Computed values

| Crystal | Space group | System | Functional | Result |
|---|---|---|---|---|
| βII-lithium iron silicate | - | - | r2SCAN+U | calculated band gap 3.1 eV |
| BaCa$_{2}$Y$_{6}$O$_{12}$ | P$\bar{6}$ | - | hybrid DFT (HSE06) | κ$_{ph}$(300 K) along a from HSE06 Boltzmann transport calculations 2.02 W m-1 K-1; lattice thermal conductivity along the b axis at 300 K from the Boltzmann transport equation with HSE06 2.02 W m-1 K-1; c-axis lattice thermal conductivity at 300 K from the Boltzmann transport equation with HSE06 5.01 W m-1 K-1; mean free path above which phonons carry half of the heat at 300 K (Boltzmann transport, HSE06) 10.9 nm; HSE06-BTE average κ$_{lat}$ at 300 K with no isotope scattering 3.02 W m-1 K-1; fraction of the scattering of heat-carrying phonons arising from four-phonon (4ph) processes in an HSE06 Boltzmann transport calculation at 300 K 7.6 % |
| hP16-tungsten triboride | P6$_{3}$/mmc | - | DFT (r2SCAN) | formation energy -0.3 eV per atom |
| Mg4TeSe3 | R3m | - | DD-r2SCANH with spin-orbit coupling | E$_{g}$^dir − E$_{g}$ (DD-r2SCANH) 0.00 eV |
| Ta5W | C2/m | - | DFT (r2SCAN) | modulus of rigidity 73 GPa; elastic modulus (E) 198 GPa |
| Ba2Sc2O5 | Pbam | - | hybrid DFT (HSE06) | HSE06 Fermi surface complexity factor for electrons 1; HSE06 electron effective mass along the lightest direction 0.69 m0; HSE06 electron effective mass along the heaviest direction 1.95 m0; minimum vertical separation between the two lowest conduction bands near the CBM (HSE06) 0.05 eV; assured electron Fermi-surface complexity factor N$_{v}$*K* at the HSE06 level 1; assured electron DOS mass m$_{de}$ calculated with the HSE06 hybrid functional 1.09 m0 |
| LuNi$_{4}$As$_{2}$ | P4$_{2}$/mnm | - | DFT (r2SCAN) | net magnetization 0.0 μB per atom |
| arsenopyrite-type rhodium diphosphide | - | - | DFT (r2SCAN) | atomic volume 15 Å³ per atom |
| ZrTiN$_{2}$ | P4/mmm | - | phonons alone in r2SCAN, at 300 K | electron mean free path at 300 K 2.8 nm; ρ$_{ph}$(300 K) 25.14 μΩ-cm |
| Cu$_{2}$NiO$_{3}$ | Pmmn | - | r2SCAN+U | K$_{0}$ 127 GPa |
| Na4GeO4 | P-1 | - | a learned potential, Reuss's bound at 300 K, on a structure that the potential relaxed and DFT didn't | K$_{R}$ (300 K, MLIP) 55.6 GPa |
| nickel niobate | C2/c | - | the spin-polarised Bethe-Salpeter equation (on G0W0's levels from HSE06) | lowest d-d exciton energy (BSE) 0.62 eV |
| gallium antimonate | P2$_{1}$/c | - | DFT (r2SCAN) | K$_{0}$ 205 GPa |
| Tb$_{2}$RhIr | Fm$\bar{3}$m | (111)-oriented surface | DFT (r2SCAN) | surface energy per unit area 1.5 J m-2 |
| TiTe$_{5}$ | Cmcm | - | DFT (r2SCAN) | ω$_{p}$,a 2.79 eV; plasma frequency for light polarized along b 0.36 eV; Drude plasma frequency for E ∥ c 2.91 eV; r2SCAN Drude plasma frequency averaged in the layer plane 2.85 eV |
| Sc$_{5}$SiSe$_{5}$ | Cm | - | DFT (r2SCAN) | modulus of rigidity 48 GPa; elastic modulus (E) 116 GPa |